Computed values

Q: What does BEEF-vdW on rescaled rev-vdW-DF2 geometries give for diffusion of subsurface N toward the Ru(10-11) surface (N overlayer of areal density 10.6 nm⁻² (7 atoms per cell), most weakly held atom rising from its optimal site 2.15 to 4.3 Å beneath the surface to its optimal site no more than 2.15 Å beneath it, remainder left adsorbed) (remark: not checked against measurements)?
A: The overall activation energy (no ZPE) is 0.64 eV.

Q: What does PBEsol on HSE06 geometries give for an Ag-for-Sn substitution in rutile O2Sn [P4_2/mnm] (charge -1, S = 1, approximately D2h symmetry)?
A: The N↑ − N↓ summed over all Ag atoms is 0.78 electrons, the N↑ − N↓ summed over all O atoms is 1.18 electrons and the N↑ − N↓ summed over all Sn atoms is 0.05 electrons.

Task: estimate the RPBE//rev-vdW-DF2 result for the reaction Hf(CpH)(NH2)Cl* → Hf(CpH)Cl* + NH2* on Hf/N-terminated HfN(100) (remark: this method puts whole depositions too far uphill).
Answer: reaction energy at infinite separation of the adsorbed species 0.76 eV

Task: estimate the HSE result for an Au-for-Al substitution in ordered Sc0.125Al0.875N [Cm] (alloy with ordered site occupancy, 2a crystallographic site with 4 adjacent nitrogen atoms, 1.91 Å away on average, μ_i set to the energy per atom of each pure element) (remark: not checked against measurements).
Answer: E_form (E_F at midgap) 7.23 eV, q minimizing the formation energy E_f(q) at E_F = E_g/2 above the VBM -2 e, formation energy (charge +4, Fermi level at VBM) 6.34 eV, formation energy (charge +1, Fermi level at VBM) 7.01 eV, formation energy (charge 0, Fermi level at VBM) 8.18 eV and formation energy (charge -1, Fermi level at VBM) 10.09 eV

Task: estimate the DD-PBE0 on HSE06 geometries result for the complex formed by the F interstitial and a W-for-In substitution in GaInO4Zn [P2/m] (Ga and Zn ordered in rows, charge +1, spin 1/2, on the In site with 6 O at a mean 2.19 Å, about Cs symmetry, nucleus: In with 6 O at 2.12 to 2.32 Å, 3.32 Å from the atom with the most spin, mean of 2 alike) (remark: sensitive to the k-mesh).
Answer: Voronoi atomic spin population ρ 0.001 electrons

Task: estimate the HSE06 on r²SCAN+rVV10 geometries result for a Pca2_1 HfO2 (100) slab in vacuum (6 cation layers) (polar along c, 1 × (2 N in place of 3 O) on each face of the 25 Å² cell) (remark: not checked against measurements).
Answer: surface energy γ (mean of both faces, relative to the crystal and free NH3 and H2O at 0 K) 4.62 J/m2 and total energy referenced to the monoclinic (P21/c) bulk crystal and isolated NH3 and H2O at T = 0 K 1286.3 meV per cation

Q: What does r²SCAN on HSE06 geometries give for the complex formed by a vanadium-for-Si substitution and a F-for-C substitution in 4H-CSi (4H polytype, charge +1, spin 3/2, on the hexagonal site of C and the quasi-cubic site of Si, about C1 symmetry, nucleus: Si with 3 C at 1.85 to 1.87 Å, 3.16 Å from the atom with the most spin) (remark: this charge is never the stable one; a state with opposed spins is lower; the ground state is unsure; the isotropic part lacks core polarization)?
A: The isotropic hyperfine interaction with the ²⁹Si nucleus is -103 MHz and the axial spin-dipolar term b of the ²⁹Si A-tensor (A∥ = a_iso + 2b) is -19.3 MHz.

Q: What does HSE give for a vacancy of O in wurtzite BeO [P63mc] (net spin 0 μB at charge 0 and 1 μB at charge -1) (remark: one charge is never the lowest (negative U); such energies were too low in their lab check)?
A: The vertical defect-to-conduction-band transition energy, initial charge -1 is 2.63 eV and the photon energy of vertical emission on hole capture at charge -1, if radiative is 6.93 eV.

Q: What does DD-PBE0 on HSE06 geometries give for the complex formed by a Li-for-Ga substitution and an As-for-N substitution in wurtzite GaN [P6_3mc] (charge -1, spin 1/2, about C3v symmetry, nucleus: Ga with 4 N at 1.90 to 1.97 Å and 1 Li at 2.64 Å, 4.64 Å from the atom with the most spin, mean of 3 alike) (remark: the isotropic part lacks core polarization)?
A: The ⁶⁹Ga isotropic hyperfine coupling is 1.20 MHz and the Ga-69 dipolar hyperfine constant A_dip (A∥ = A_iso + 2A_dip) is 3.30 MHz.

Q: What does DD-RSH-CAM give for the Ar interstitial in O4SnZn2 [P4_122] (remark: the guest may have taken a host atom's site; this charge state isn't settled)?
A: The minimum Ar–Zn interatomic distance in charge state +3 is 2.59 Å.

Q: What does PBEsol on r²SCAN geometries give for Au on Si's site in ZrSi2 [Cmcm] (the lowest of the inequivalent sites, rich limits set by the pure elements or spontaneous vacancies, ignoring other compounds) (remark: not checked against measurements)?
A: The heat of solution of bulk gold at the Zr-rich limit is -1.20 eV and the heat of solution of bulk gold at the Si-rich limit is -0.06 eV.

Q: What does r²SCAN on r²SCAN+rVV10 geometries give for a surface Si atom (bonded to N and 2 Si, and to C of the adsorbate; 1.5 Å below the adsorbate-free surface's top heavy atom) beside reacted C2H4 (inserted into a surface Si-Si bond) on Si(100)-(2×1), with one NH2 and one H on each dimer, and every NH2 on the same side of the row (coverage 0.85 per nm²) (remark: other products may be lower)?
A: The Bader effective charge of silicon in the ground state is 1.55 e and the atoms-in-molecules (AIM) charge on Si with the core vacancy present and its charge counted is 0.39 e.

Task: estimate the r²SCAN+rVV10 result for the band of the torsion of OH bonded to B (one mode per cell) at the reacting site before the step B-O-H* + HfCl4 → B-O-HfCl3* + HCl (earlier: BCl3 binds at O-H and loses Cl as HCl, then H2O replaces the grafted group's Cl with OH, releasing HCl (twice)) on α-cristobalite SiO2(101) with a single-silanol density of 4.9 nm⁻² (in-plane cell area of 1.6 nm²) (remark: such values missed their lab check in r2SCAN+rVV10).
Answer: harmonic normal-mode frequency 501 1/cm

Q: What does HSE06 on r²SCAN geometries give for an In atom (neighbours O at 2.07, 2.09, 2.17, 2.18 and 2.30 Å; nearest metal In at 3.14 Å; 5.12 Å from the defect) at an O vacancy with one H 3.3 Å away (charge 0; as H on metal; the missing O was bonded to 3 In; the metals nearest to the vacant site are In at 1.6 Å, In at 2.1 Å, In at 2.4 Å, In at 3.1 Å and In at 3.8 Å) in glassy In2O3 (remark: a learned potential made the glass; this form is never the stable one in HSE06)?
A: The s-projected atomic spin population (PAW sphere) is 0.004 electrons, the p component of the local spin magnetization in the PAW sphere is 0.002 electrons and the atomic d spin population ρ_d within the PAW radius is 0.001 electrons.

Q: What does GGA-PBEsol give for the band of the antisymmetric N-H stretch of hydrogen-bonded NH2 bonded to Si (one mode per cell) at the reacting site after the step N-H* + SiMe3(NMe2) → N-SiMe3* + HNMe2 on amorphous Si3N4 with 4.3 NH2 and 4.3 NH per nm² (1.2 nm² cell) (remark: not checked against measurements; one small patch, and a learned potential made the glass; the product may have lower forms; rough, from few k-points)?
A: The IR intensity per cell summed over both in-plane directions is 54 km/mol.

Q: What does GGA-PBEsol give for randomly distributed substitutional Hf on Al sites in Al [Fm-3m] (N_defects/N_sites = 2.9/100)?
A: The mass density is 3.18 g/cc and the volume dilatation referred to a perfect lattice of as many sites (uncertain by no less than 0.5 percentage points) is 0.9 %.

Task: estimate the r²SCAN result for diffusion of interstitial Cr in NiSi2 [Fm-3m] (remark: not checked against measurements).
Answer: 3D migration barrier 4.51 eV and highest saddle-point energy along the Cr diffusion path relative to bulk Cr 4.81 eV

Q: What does rev-vdW-DF2 give for the reaction Si2H6* → SiH3SiH2* + H* on Ni/Si-terminated NiSi(111) precovered with 6.9 Cl per nm² (1.16 nm² cell) (remark: this method missed its lab check on clean surfaces' barriers; the surface itself rearranges; it binds differently on the clean surface; the clean surface's value is doubtful)?
A: The change in transition-state energy from the clean surface, with both energies relative to the gas is 0.22 eV.

Q: What does r²SCAN+rVV10 with HSE06 band edges give for the Li interstitial in ordered InAs0.25P0.75 [P-43m] (ordered alloy, at the chemical-potential limit that minimizes the defect formation energy, μ_Li = -0.93 eV referenced to the element) (remark: a lower state may be missing; not checked against measurements)?
A: The formation energy (charge +1, Fermi level at VBM) is -0.64 eV and the E_form (E_F at midgap) is -0.07 eV.

Task: estimate the r²SCAN+rVV10 result for an F atom (bonded to C, and to Ti of the surface; one of 2 alike) of intact adsorbed CH2F2 on pristine TiN(100) (adsorption density 0.86 nm⁻²).
Answer: F–C bond length 1.37 Å, adsorbate–surface F–Ti bond length 2.54 Å and height h above the top non-H atom of the adsorbate-free slab 2.4 Å

Q: What does r²SCAN on HSE06 geometries give for an Y-for-Ge substitution in tetragonal GeO2 (charge 0, spin 1/2, about Cs symmetry, nucleus: Ge with 6 O at 1.88 to 1.91 Å, 4.28 Å from the atom with the most spin, mean of 2 alike) (remark: the isotropic part lacks core polarization)?
A: The ⁷³Ge isotropic HF parameter a is 1.94 MHz and the ⁷³Ge dipolar hyperfine constant T (A∥ = a_iso + 2T) is -0.04 MHz.

Q: What does r²SCAN ΔSCF on r²SCAN+rVV10 geometries give for a C atom (in C5HF6O2, which has no bond to the surface; bonded to O and 2 C; one of 2 alike) of reacted hexafluoroacetylacetone (enol) (split into C5HF6O2 (with no bond to the surface) and H (on N)) on (0001) face of AlN with three quarters of its outermost aluminum atoms bound to NH2 and the remainder to NH3 (adsorption density 1.00 nm⁻²) (remark: not checked against measurements; the slab has an unscreened polarization field; other products may be lower)?
A: The core-level C 1s binding-energy shift (relative to C bonded to O and 2 C in gaseous Hhfac, a mean over 2 such atoms) is -3.48 eV, the initial-state part of the C 1s shift (relative to C bonded to O and 2 C in gaseous Hhfac, a mean over 2 such atoms) is -2.48 eV and the final-state (screening) part of the C 1s shift (relative to C bonded to O and 2 C in gaseous Hhfac, a mean over 2 such atoms) is -1.00 eV.

Task: estimate the rev-vdW-DF2 result for the band of the bend of OH bonded to three Al (the highest in wavenumber of 4 such; 3 modes per cell) at the reacting site after the step O-H* + HfCl4 → O-HfCl3* + HCl on OH-terminated α-Al2O3(1-102) with 4.1 terminal OH nm⁻² and 4.1 bridging OH nm⁻² (in-plane cell area of 1.2 nm²) (remark: not checked against measurements; the product may have lower forms).
Answer: out-of-plane IR intensity per cell 23 km/mol

Task: estimate the transition-state theory on RPBE result for a lone Zr ad-atom on Ni(100) (remark: the same calculation in r2SCAN+rVV10 missed its lab check on barriers; the adatom is metastable, as it's lower once it enters or rearranges the surface; the prefactor is assumed, and may be tenfold off).
Answer: adatom-surface atom exchange rate per path at 25 °C 6.6e-05 s⁻¹, adatom-surface atom exchange rate per path at 100 °C 0.14 s⁻¹, adatom-surface atom exchange rate per path at 250 °C 820 s⁻¹ and adatom-surface atom exchange rate per path at 400 °C 100000 s⁻¹

Task: estimate the rev-vdW-DF2 result for Pd substituting for one Si atom at a depth of 3.2 Å in Si-terminated Mo3Si(110).
Answer: perpendicular height of palladium measured from the outermost atoms of the clean surface -3.21 Å, Pd offset from the lattice site 0.03 Å, nearest Pd–Mo separation 2.68 Å, QTAIM charge of Pd -0.87 e and maximum displacement of the host atoms 0.06 Å

Q: What does PBEsol on rescaled r²SCAN geometries give for P trapped at a vacancy of Ti in TiC [Fm-3m] (P next to 4 C, host C displaced off the lattice sites) (remark: not checked against measurements; the lowest interstitial has a host atom off its site, which may take a high barrier to reach; in the undisturbed crystal it would dissolve less, bind to vacancies more strongly and perhaps move faster; the lone vacancy reconstructs, with host C displaced off the lattice sites)?
A: The interstitial P–vacancy binding energy without zero-point correction (positive = attractive) is 4.94 eV and the E_b(P–vacancy) for interstitial P (positive = bound, incl. r²SCAN ZPE) is 4.93 eV.

Q: What does GGA-PBEsol give for the Pb impurity on the (111) surface of Cu [Fm-3m] (non-reconstructed (557) slab, (100)-type close-packed steps, terraces 12.4 Å across, Pb line density 1/(7.6 Å) along the step, vs. Pb substituted for an outermost-layer Cu atom at mid-terrace) (remark: not checked against measurements; sensitive to the k-mesh)?
A: The site energy E_site of an impurity substituting for a host Cu atom in the step-edge row is -0.34 eV, the site energy for substitution of a top-layer Cu atom at the foot of the step is 0.43 eV, the site energy as a step-attached adatom (extra Cu atom referenced to the bulk) is -0.23 eV and the terrace adatom site energy E_site (bulk reference for the extra host Cu atom) is 0.40 eV.

Task: estimate the RPBE//rev-vdW-DF2 result for Rh(acac)(CO)2(a) → Rh(acac)(CO)(a) + CO(a) over Rh(211) carrying a preadsorbed Al layer of 5.6 per nm² (1.78 nm² cell, acac: acetylacetonate).
Answer: TS energy vs. gas-phase reactant -2.57 eV

Task: estimate the HSE06-D3(BJ)//r²SCAN+rVV10 result for the reaction AlBr3* → Al vacancy + AlBr3(g) at a top Al atom (originally bonded to 6 F) on alpha-AlF3 (01-12), 6-fold coordinated site (surface area of 1.92 nm² per cell) (remark: not checked against measurements; a state may be metastable).
Answer: desorption energy of the etching product 3.16 eV

Task: estimate the rev-vdW-DF2 result for an AP-stacked SnS2-on-GaS bilayer upon sliding from AbbA BaC to AbbA CbA stacking (atomic planes listed from the bottom, A/B/C for anions, layers strained to share one in-plane unit cell) (remark: not checked against measurements).
Answer: peak interlayer shear stress (out of AbbA CbA stacking) 344 MPa

Q: What does HSE06 on r²SCAN geometries give for a Zn atom (bonded to 4 O at 1.93 to 1.97 Å) in amorphous multicomponent oxide with In, Ga and Zn cations in a mole ratio of 2:1:3 (quenched sample no. 5, free of defects) (remark: such values missed their lab check; a learned potential made the glass; the sign means little, as η is near 1)?
A: The ⁶⁷Zn quadrupolar coupling constant C_Q is 12.8 MHz.

Task: estimate the HSE06 on r²SCAN geometries result for a Zn atom (neighbours O at 1.99, 2.00, 2.04, 2.13 and 2.25 Å; nearest metal Ga at 2.66 Å; 4.32 Å from the defect) at an O vacancy holding one H (charge 0; as H on metal; the missing O was bonded to 1 In, 2 Ga and 1 Zn; nearest metals Ga at 1.8 Å, Ga at 2.2 Å, In at 2.4 Å, Zn at 2.9 Å and Ga at 3.6 Å) in amorphous multicomponent oxide with In, Ga and Zn cations in a mole ratio of 2:3:1 (remark: not checked against measurements; a learned potential made the glass; it may ionize in a larger cell; the isotropic part lacks core polarization; this form is never the stable one in HSE06).
Answer: ⁶⁷Zn Fermi contact coupling constant 76.8 MHz, smallest-magnitude ⁶⁷Zn A-tensor principal component 70.9 MHz, ⁶⁷Zn hyperfine principal value (intermediate in magnitude) 72.6 MHz and principal value of A(⁶⁷Zn) with the largest magnitude 87.0 MHz